Computed values

TlAsS₂ (P1̄), two-dimensional structure, 2 layers | rev-vdW-DF2 | CBM depth below vacuum 3.85 eV
InAlAsSb (Pmn2₁), (1 1 0) surface, 7.5 Å film | PBEsol | CBM depth below vacuum 3.87 eV
MgCuAs (P3m1), (112̄0) surface, 4.1 Å film | PBEsol | CBM depth below vacuum 4.09 eV
NaGaO₂, (010)-cut slab, about 7 Å thick, with Cu for the outermost Na | HISS | CBM depth below vacuum 3.32 eV
HfSnPtS₆ (P312), two-dimensional structure, 1 layer | EV93 | CBM depth below vacuum 4.35 eV
Rb₂PdI₆ (Fm3̄m), (1 1 1) surface, 12.8 Å film | LAK | CBM depth below vacuum 5.29 eV
ordered TlCl₀.₆Br₀.₄ (C2/m), (0 1 0) surface, 8.8 Å film | PBEsol | CBM depth below vacuum 2.70 eV
Ca₂CdI₆ (P3̄1m), two-dimensional structure, 2 layers | LDA | CBM depth below vacuum 4.12 eV
Pb₄CdSTe₄ (R3̄m), (112̄0) surface, 4.4 Å film | r2SCAN | CBM depth below vacuum 3.47 eV
Ag₂GeSTe₂ (Cmc2₁), (0 1 0) surface, 3.6 Å film | r2SCAN | CBM depth below vacuum 3.77 eV
NbSe₂Cl₂ (P1̄), two-dimensional structure, 2 layers | LDA | CBM depth below vacuum 4.35 eV
ZnCN₂ (I4̄2d), (1 1 0) surface, 9.3 Å film | r2SCAN+D3(BJ) | CBM depth below vacuum 2.72 eV
Cs₂PbF₂Cl₂ (I4/mmm), (1 0 0) surface, 12.2 Å film | N12-SX | CBM depth below vacuum 1.14 eV
Ca₂SiO₄ (C2/c), (0 0 1) surface, 8.9 Å film | r2SCAN | CBM depth below vacuum 2.17 eV
ordered SnS₀.₂Se₀.₈ (I4/mmm), (1 1 0) surface, 11.8 Å film | HSE06 | CBM depth below vacuum 3.36 eV
BiGaSe₃ (P2₁/m), (0 1 0) surface, 11.7 Å film | LDA (remark: doubtful: the cells may differ in a second way, such as a distortion that only some of them made, so their differences needn't come from the stated change) | CBM depth below vacuum 4.46 eV
TiVO4 (P21/m), (010) surface, 3.7 Å film | HSE06 | CBM depth below vacuum 4.26 eV
Ga5PAs3Sb (R3m), (11-20) surface, 8.1 Å film | r2SCAN | CBM depth below vacuum 3.94 eV
FrSeO₂F (P2₁/m), (0 1 0) surface, 9.9 Å film | PBEsol | CBM depth below vacuum 3.40 eV
GeSi₂ (I4₁/amd), (1 1 0) surface, 9.6 Å film, hydrogen-capped | HISS | CBM depth below vacuum 3.38 eV
MgSi₂O₅ (Cmcm), (0 0 1) surface, 4.8 Å film | r2SCAN+D3(BJ)-ATM | CBM depth below vacuum 3.73 eV
Pb₃Sn₂S₂Se₃ (R3m), (112̄0) surface, 4.2 Å film | r2SCAN | CBM depth below vacuum 3.20 eV
Cu2GeS3 (Cmc21), (010) surface, 9.6 Å film | HISS | CBM depth below vacuum 3.86 eV
BaAgBiS3 (P21/m), (010) surface, 8.2 Å film | r2SCAN+D3(BJ)-ATM | CBM depth below vacuum 3.04 eV
ordered In₀.₆Ga₀.₄P (C2), (1 0 0) surface, 9.0 Å film | r2SCAN | CBM depth below vacuum 3.39 eV
tetragonal KBH₄, (0 0 1) surface, 16.3 Å film | MS2 | CBM depth below vacuum 0.59 eV
GeS, two-dimensional structure | PBEsol (remark: doubtful) | CBM depth below vacuum 4.06 eV
CaAl₂Te₄ (I422), (1 0 0) surface, 4.0 Å film | sX-LDA | CBM depth below vacuum 3.63 eV
Sb₂S₂Te (R3̄m), two-dimensional structure, 2 layers | rev-vdW-DF2 | CBM depth below vacuum 5.09 eV
RbSr2BiO5 (Immm), (100) surface, 8.5 Å film | HISS+SOC | CBM depth below vacuum 2.21 eV
YSc₂Sb₃ (I4/mmm), (1 0 0) surface, 4.2 Å film | HSE06 | CBM depth below vacuum 3.72 eV
Ag₃PSe₄ (Pmn2₁), (1 0 0) surface, 11.8 Å film | PBEsol | CBM depth below vacuum 4.34 eV